First-principles data

MACE-MPA-0 (machine-learned potential) gives tetragonal CaO<sub>3</sub>Ti (space group I4/mcm) (remark: without LO-TO splitting) a highest zone-center phonon of 816 cm-1.

HSE06+D3(BJ) gives C<sub>10</sub>H<sub>10</sub>Br<sub>6</sub>IN<sub>2</sub>P (space group C2/m) (remark: without LO-TO splitting) a highest zone-center phonon of 3234 cm-1.

GFN1-xTB (tight binding) gives 4H-Ge (+3% shear strain between [0001] and [11-20]) (remark: without LO-TO splitting) a highest zone-center phonon of 232 cm-1. In the lab, unstrained Ge (diamond type, Fd-3m) shows a highest zone-centre phonon of 301 cm⁻¹ (Raman scattering).

PET-MAD-S 1.6+D3(BJ) (machine-learned potential) predicts that GaHSiSr (space group P3m1) (+2.4% biaxial strain in the (10-10) plane) (remark: without LO-TO splitting) has a highest zone-center phonon of 1084 cm-1.

optPBE-vdW gives Li3SbO4 (space group C2/m) (remark: without LO-TO splitting) a highest zone-center phonon of 662 cm-1.

SevenNet-0+D3(BJ) (machine-learned potential) gives ordered CuGaSi<sub>0.5</sub>Ge<sub>0.5</sub>Se<sub>4</sub> (space group C2) (remark: without LO-TO splitting) a highest zone-center phonon of 374 cm-1.

GGA-PBEsol predicts that ordered In<sub>0.5</sub>Al<sub>0.5</sub>BN<sub>2</sub> (space group I-42m) (remark: without LO-TO splitting) has a highest zone-center phonon of 893 cm-1.

PET-MAD-S 1.6 (machine-learned potential) predicts that Al<sub>2</sub>LaLiPt<sub>2</sub> (space group P-3m1) (remark: without LO-TO splitting) has a highest zone-center phonon of 405 cm-1.

r2SCAN+D3(BJ) predicts that C<sub>16</sub>H<sub>30</sub>Si<sub>2</sub> (space group P-1) (remark: without LO-TO splitting) has a highest zone-center phonon of 3129 cm-1.

GGA-PBEsol gives Sb<sub>2</sub>Ta<sub>3</sub> (space group R-3m) (remark: without LO-TO splitting) a highest zone-center phonon of 212 cm-1.

rVV10 predicts that C<sub>16</sub>H<sub>10</sub>ZnN<sub>4</sub>O<sub>2</sub> (space group P-1) (remark: without LO-TO splitting) has a highest zone-center phonon of 3123 cm-1.

SevenNet-0 (machine-learned potential) predicts that AlNi<sub>3</sub>Rh<sub>3</sub>Ru (space group R3m) (remark: without LO-TO splitting) has a highest zone-center phonon of 270 cm-1.